DFT results

Crystal & System & Method & Remark & Result \\
\hline
second transition state in the aqueous oxidation of the Si-Si bond of Si(OH)F2-SiH3 (a cluster model of silicon) by peracetic acid & 3 further explicit waters, etchant at 1 mol/L, multistep oxidation; at this point: Si-O forms, Si-Si breaks and O-O breaks & ωB97M-V/SMD//B3LYP-D4 & - & Si-Si WBO (bond to leaving group) 0.68; q$_{IAO}$(central Si) 1.70 e; leaving-silicon IAO charge 0.33 e \\
the first intermediate in the aqueous cleavage of the Si-Si bond of SiH2-SiH2 in the ring SiH2(SiH2)5 (a cluster model of amorphous silicon) by water & 3 further explicit waters, in pure water, associative path; at this point: adduct & ωB97M-V/SMD//B3LYP-D4 & - & Si-Si WBO (bond to leaving group) 0.95; q$_{IAO}$(central Si) 0.53 e; leaving-silicon IAO charge 0.16 e; Wiberg bond index of the newly formed Si–O bond 0.37 \\
second transition state in the aqueous oxidation of the Si-Si bond of Si(BH3⁻)(SiH3)(OH)-SiH3 (a cluster model of silicon with boron) by HO2⁻ & 3 further explicit waters, etchant at 1 mol/L, multistep oxidation; at this point: Si-O forms, Si-Si breaks and O-O breaks & ωB97M-V/SMD//B3LYP-D4 & continuum solvation is poor at so high a charge & Si-Si WBO (bond to leaving group) 0.76; q$_{IAO}$(central Si) 0.63 e; leaving-silicon IAO charge 0.55 e; Wiberg index for the partially formed Si-O bond 0.12 \\
second transition state in the aqueous oxidation of the Si-Si bond of Si(OH)3-SiH3 (a cluster model of silicon) by H2O2 with HCl & 3 further explicit waters, etchant at 1 mol/L, its parts already together, multistep oxidation; at this point: H transfer & ωB97M-V/SMD//B3LYP-D4 & - & Si-Si WBO (bond to leaving group) 0.89; q$_{IAO}$(central Si) 1.50 e; leaving-silicon IAO charge 0.30 e \\